Computed values

cyclo[C(CH₂CH)CH(O)CHCHCHCH](ads) + O(ads) → cyclo[C(CHCH)CH(O)CHCHCHCH](ads) + OH(ads) on Ru(101̄1) by RPBE//rev-vdW-DF2 → activation barrier from the separately adsorbed reactants 1.49 eV
MoO(OH)Cl₂* + H* → MoOCl₂* + H₂O* step on the (111) surface of Mo by rev-vdW-DF2 (remark: this method missed its lab check; the saddle is only one stage's, and another may be higher; DFT didn't follow the whole path) → activation barrier from the separately adsorbed reactants 1.86 eV